When a random atom in a-InGaZnO₄ model prepared by cooling at 270 K/ps (defect-free) is calculated with LAK ΔSCF on r2SCAN geometries (remark: not checked against measurements; a learned potential made the glass), the average O 1s BE shift for the 8 sites with 2 In and 1 Ga nearest neighbors (vs. the O mean in the defect-free film) is -0.05 eV, the O 1s BE shift vs. the defect-free film's O mean (average of the 3 sites with 2 In, 1 Ga, and 1 Zn nearest neighbors) is 0.22 eV, the average O 1s BE shift for the 3 sites with 2 In and 2 Zn nearest neighbors (vs. the O mean in the defect-free film) is 0.27 eV, the average O 1s BE shift for the 5 sites with 3 In and 1 Zn nearest neighbors (vs. the O mean in the defect-free film) is -0.09 eV, the average O 1s BE shift for the 5 sites with 1 In and 2 Ga nearest neighbors (vs. the O mean in the defect-free film) is 0.45 eV and the O 1s BE shift vs. the defect-free film's O mean (average of the 6 sites with 1 In, 1 Ga, and 1 Zn nearest neighbors) is -0.04 eV.
When a rhodium-on-gallium substitution in beta-gallium oxide (charge 0, on the Ga site with 6 O at 1.94 to 2.07 Å, atom: O with 3 Ga at 1.87 to 2.08 Å and 1 Rh at 2.02 Å, 2.0 Å from the defect) is calculated with HSE06 ΔSCF on r2SCAN geometries (remark: such values missed their lab check), the O 1s XPS chemical shift vs. the equivalent site in the defect-free crystal is 0.15 eV and the O 1s binding energy minus its site-averaged value in the defect-free lattice is 0.25 eV.
When an O atom (bonded to C and Si, and to Al of the surface) of intact adsorbed Si(OEt)4 on clean α-Al₂O₃(0001) slab (coverage 0.73 per nm²) is calculated with r2SCAN ΔSCF on r2SCAN+rVV10 geometries (remark: not checked against measurements), the shift in oxygen 1s binding energy from that of oxygen bonded to carbon and silicon in tetraethoxysilane vapour is 1.39 eV, the initial-state part of the O 1s shift (relative to O bonded to C and Si in gaseous Si(OEt)4) is 2.43 eV and the final-state (screening) part of the O 1s shift (relative to O bonded to C and Si in gaseous Si(OEt)4) is -1.04 eV.
When an O atom (of a hydroxyl; neighbours Zn at 2.07 Å (which has 4 O), Zn at 2.13 Å (4 O), Zn at 2.24 Å (4 O); H at 0.988 Å; 0.99 Å from the defect) at interstitial H (charge -1; as a hydroxyl; nearest metals Zn at 2.2 Å, Zn at 2.4 Å, Zn at 2.4 Å, Zn at 2.4 Å and Zn at 2.4 Å) in amorphous indium-zinc oxide (1:3 In:Zn) is calculated with LAK ΔSCF on r2SCAN geometries (remark: a learned potential made the glass; it may ionize in a larger cell; metals trap two of the electrons, and in HSE06 such forms are almost never as stable as charge +1; without the cell's charged background, about 0.2 eV higher per unit of positive charge), the O 1s BE shift vs. mean O BE of the defect-free film is 1.08 eV.
When an O atom (of a hydroxyl; neighbours Ga at 1.93 Å (which has 5 O), In at 2.12 Å (5 O); H at 0.993 Å; 0.99 Å from the defect) at interstitial H (charge +1; as a hydroxyl; nearest metals Ga at 2.4 Å, In at 2.6 Å, In at 2.6 Å, In at 2.9 Å and In at 3.2 Å) in amorphous In-Ga oxide (In:Ga = 1:1) is calculated with HSE06 ΔSCF on r2SCAN geometries (remark: a learned potential made the glass; without the cell's charged background, about 0.2 eV higher per unit of positive charge), the O 1s BE shift vs. mean O BE of the defect-free film is 1.70 eV.
When an O atom (in C12H15HfO; bonded to H and Hf, and to Hf of the surface; donating an H bond to O) of the adsorbed product of the step O-Hf(MeCp)2(OMe)* + H2O → O-Hf(MeCp)2(OH)* + MeOH (earlier: Hf(MeCp)2Me(OMe) binds at O-H and loses Me as CH4) on hydroxylated monoclinic HfO2(-111), with 2.3 terminal OH and 2.3 bridging OH per nm² (coverage 0.76 per nm²) is calculated with r2SCAN ΔSCF on r2SCAN+rVV10 geometries (remark: not checked against measurements; the product may have lower forms), the shift in O 1s core ionisation energy relative to oxygen attached to 2 H in H₂O gas is -2.95 eV, the O 1s initial-state shift vs. O bound to 2 H in H₂O(g) is 0.56 eV and the screening contribution to the O 1s binding energy shift with respect to O bound to 2 H atoms in gaseous H₂O is -3.51 eV.
We ran HSE06 ΔSCF on r2SCAN geometries on an O atom (neighbours Ga at 1.89 Å (which has 4 O), In at 2.14 Å (5 O), In at 2.26 Å (5 O), Zn at 2.28 Å (4 O); 2.5 Å from the defect) at an O vacancy holding one H (charge +1; as H on metal; the missing O was bonded to 2 In, 1 Ga and 1 Zn; nearest metals In at 2.1 Å, Zn at 2.2 Å, In at 2.2 Å, Ga at 2.4 Å and In at 3.6 Å) in amorphous In-Ga-Zn-O (In:Ga:Zn = 10:1:1) (remark: not checked against measurements; a learned potential made the glass; without the cell's charged background, about 0.2 eV higher per unit of positive charge) and found that its O 1s BE shift vs. mean O BE of the defect-free film is 0.82 eV.
We ran r2SCAN ΔSCF on r2SCAN+rVV10 geometries on an O atom (in C9H21HfO3; bonded to C and Hf; accepting an H bond from O; one of 3 alike) of the adsorbed product of the step O-H* + Hf(OiPr)4 → O-Hf(OiPr)3* + iPrOH on α-cristobalite SiO₂(101) slab with single (Q3) silanols at a coverage of 4.9 nm⁻² (coverage 0.61 per nm²) (remark: not checked against measurements; the product may have lower forms) and found that its core-level O 1s binding-energy shift (relative to O bonded to C and Hf in gaseous Hf(OiPr)4) is 0.27 eV, its initial-state part of the O 1s shift (relative to O bonded to C and Hf in gaseous Hf(OiPr)4) is 0.90 eV and its final-state (screening) part of the O 1s shift (relative to O bonded to C and Hf in gaseous Hf(OiPr)4) is -0.63 eV.